First-principles data

crystal & space group & case & functional & remark & E$_{surf}$ [J/m²] \\
\hline
Sc$_{2}$CN(110) slab & P4/mmm, no. 123 & 6.9 Å thick film & PET-MAD-S 1.6 (machine-learned potential) & - & 1.45 \\
FePdNi$_{2}$(100) slab & I4/mmm, no. 139 & 5.4 Å thick film & MACE-MPA-0 (machine-learned potential) & - & 2.01 \\
TaW(010) slab & Cmmm, no. 65 & 9.3 Å thick film & MACE-MPA-0 (machine-learned potential) & - & 2.77 \\
CuTe$_{2}$Br(010) slab & P2$_{1}$/c, no. 14 & 12.0 Å thick film & BLYP+D3(BJ) & doubtful: it includes the strain energy of another functional's geometry & 0.60 \\